Computed values

a C dangling bond (backed by three Si) with N in place of the C near the interface of Al2O3 on 4H-SiC(0001), 1.1 Å into the 4H-SiC from interface 2, the C face, (000-1), of 4H-SiC against Al2O3; HISS (remark: one site in one model; shallow levels aren't counted); stable charge state across the 4H-SiC band gap 0.00 e
a Si dangling bond (backed by three C) with added F near the interface of nitrided SiO2 on the polar faces of 4H-SiC, 0.7 Å into the 4H-SiC from interface 1, the Si face, (0001), of 4H-SiC against nitrided SiO2; HSE06 (remark: one site in one model; shallow levels aren't counted; a lower structure may be missing); stable charge state across the 4H-SiC band gap 0.00 e